First-principles data

* indium gallium zinc oxide (R3m), substitutional Pb on the Zn site, orientationally averaged, ordered configuration, 1×10²⁰ cm⁻³ defects in the +2 charge state, without scattering by free carriers: r2SCAN + T-matrix and Boltzmann transport (remark: this method missed its lab check on dopants that give free carriers; the real, disordered material conducts heat much less well) lattice thermal conductivity at room temperature with defect scattering from the mass difference only 17.8 W m⁻¹ K⁻¹
* 4H-SiC (P63mc), Ba on C's site, 4H polytype, hexagonal (h) C site, charge +2, 2 unpaired electrons, no free-carrier scattering, averaged over directions: r2SCAN + T-matrix and Boltzmann transport (remark: this method missed its lab check on dopants that give free carriers; the defect's scattering is probably a little low; leaves out scattering by the defect's spin or reorientation; rough, as it's largely extrapolated to long waves) phonon thermal conductivity at room temperature and a defect density of 1 × 10²¹ cm⁻³ 36.4 W m⁻¹ K⁻¹
* corundum-type gallium oxide, Mg interstitial, q = +2, w/o free-carrier scattering, directional avg.: HSE06 (partly with r2SCAN force constants) + T-matrix and Boltzmann transport (remark: the same calculation in r2SCAN missed its lab check on dopants that give free carriers; the defect's scattering is probably a little low) phononic thermal conductivity at room temperature with 1 × 10¹⁷ defects per cubic centimeter 14.7 W m⁻¹ K⁻¹, κph (T = 300 K, n_def = 1 × 10¹⁸ cm⁻³) 14.7 W m⁻¹ K⁻¹, phonon thermal conductivity at room temperature and a defect density of 1 × 10¹⁹ cm⁻³ 14.3 W m⁻¹ K⁻¹, lattice thermal conductivity κL (300 K, 1e20 defects/cm³) 12.1 W m⁻¹ K⁻¹, phonon thermal conductivity at room temperature and a defect density of 1 × 10²¹ cm⁻³ 6.95 W m⁻¹ K⁻¹